Calculations on L-SbOF with r2SCAN+rVV10 yield a formation energy per atom of -1.9 eV per atom.

Calculations on AlPO4 (C222_1, No. 20) with r2SCAN+rVV10 yield a wavenumber of the lowest optical phonon at the Γ point of 64 cm⁻¹ and a highest Γ-point phonon frequency including LO–TO splitting of 1253 cm⁻¹.

Calculations on Rb2Sr(TeO3)2 (P-3) with DFT-r2SCAN yield a cell volume per atom of 24 Å^3/atom.

Calculations on CaMg2As2 (P-3m1, No. 164) with DFT-r2SCAN yield an averaged effective mass of the heavier carrier type (electron or hole) of 0.43 mₑ.

With DD-r2SCANH with spin-orbit coupling, we obtain for PbC4O4 (P4/mmm, No. 123) a calculated bandgap energy of 2.7 eV.

Calculations on AgIn (R-3m) with DFT-r2SCAN yield a cell volume per atom of 21 Å^3/atom.

With DFT-r2SCAN, we obtain for AuAlBr4 (P-42c, No. 112) a formation energy per atom of -0.8 eV per atom.

With DFT-r2SCAN, we obtain for BaAuGaH4 (P63mc) a magnetic moment of 0.0 μB per atom.